clean (0001) surface of ruthenium, surface Ru atom (bonded to 9 Ru, and to Al of the adsorbate; level with the adsorbate-free surface's top heavy atom; one of 2 alike) beside reacted AlMeCl2 (split into CH3AlCl (on Ru) and Cl (on Ru)), coverage 0.99 per nm² by RPBE ΔSCF on r2SCAN+rVV10 geometries (remark: its lab check passed, but had no case like this; other products may be lower) -> core-level Ru 3d5/2 binding energy (from the Fermi level, calibrated to one measured line) 279.48 eV, core-level Ru 3d5/2 binding-energy shift (relative to the substrate's own line) -0.52 eV